* monoclinic Au8In3 in No. 12, V_Au^{0} defect (site 4 of 4), 33-atom cell: TM density of states within about 0.4 eV of the Fermi energy 0.314 states/eV per atom
* Ta2WN3 in P3, Sb substituting for W, 1 in 6: r2SCAN-L density of states within about 0.4 eV of the Fermi energy 0.302 states/eV per atom
* trigonal CrHfCN in No. 156, Hf_Cr^{0} defect (site 1 of 3), 48-atom cell: DFT-PBEsol density of states within about 0.4 eV of the Fermi energy 0.464 states/eV per atom, degree of spin polarisation around E_F 46.72 %, M_tot per cell 23.67 Bohr magnetons, largest single-site spin moment (m_max) 1.986 Bohr magnetons
* HfNi2Si2 in I4/mmm, Pb substituting for Ni, 25% Pb: rVV10 density of states within about 0.4 eV of the Fermi energy 0.367 states/eV per atom
* monoclinic BaSb3 in No. 12, Ge_Sb defect (3-fold site), 1 in 24: DFT (LDA) density of states within about 0.4 eV of the Fermi energy 0.198 states/eV per atom
* tetragonal Ta7Mo in No. 123: hybrid DFT (HSE06) density of states within about 0.4 eV of the Fermi energy 0.991 states/eV per atom
* orthorhombic MgPd5AlGa in No. 42: DFT-PBEsol density of states within about 0.4 eV of the Fermi energy 0.350 states/eV per atom, ΔE_mix vs. I4/mmm MgPd5Al2 and I4/mmm MgPd5Ga2 -1.203 meV/atom
* tetragonal Mn2Ga3 in No. 83, Zn_Ga defect (next to 8 Ga and 4 Mn), 1 in 18: HSE12 density of states within about 0.4 eV of the Fermi energy 0.315 states/eV per atom, degree of spin polarisation around E_F -23.52 %, M_tot per cell 45.98 Bohr magnetons, largest single-site spin moment (m_max) 4.068 Bohr magnetons
* tetragonal La3TiPd12 in No. 123, V_Pd^{0} defect (site 1 of 5), 32-atom cell: DFT (r2SCAN) density of states within about 0.4 eV of the Fermi energy 0.266 states/eV per atom
* Zr3InN2 in P63/mmc, B substituting for N, 1 in 12: GAM density of states within about 0.4 eV of the Fermi energy 0.438 states/eV per atom
* orthorhombic MgGa in No. 63: DFT (LDA) density of states within about 0.4 eV of the Fermi energy 0.302 states/eV per atom
* tetragonal Mo2FeB2 in No. 127, Ga_B defect, 1 in 12: hybrid DFT (HSE06) density of states within about 0.4 eV of the Fermi energy 0.379 states/eV per atom, degree of spin polarisation around E_F 17.89 %, M_tot per cell 17.77 Bohr magnetons, largest single-site spin moment (m_max) 2.924 Bohr magnetons
* CuAl2-type AgIn2, Hg_In defect, 1 in 16: EV93 density of states within about 0.4 eV of the Fermi energy 0.369 states/eV per atom
* Cu2BiO4 in C2/c, Se substituting for Bi, 1 in 4: hybrid DFT (HSE06) density of states within about 0.4 eV of the Fermi energy 0.005 states/eV per atom, M_tot per cell 5 Bohr magnetons, largest single-site spin moment (m_max) 0.727 Bohr magnetons
* ZrTaIr2Si2 in P21/m, Al substituting for Si (9-fold site), 1 in 8: HSEsol density of states within about 0.4 eV of the Fermi energy 0.370 states/eV per atom
* cubic NbPtCu4 in No. 216: DFT (r2SCAN) (remark: doubtful: the average over energy may be far from the value at the Fermi level itself, and can even change the other way) density of states within about 0.4 eV of the Fermi energy 0.465 states/eV per atom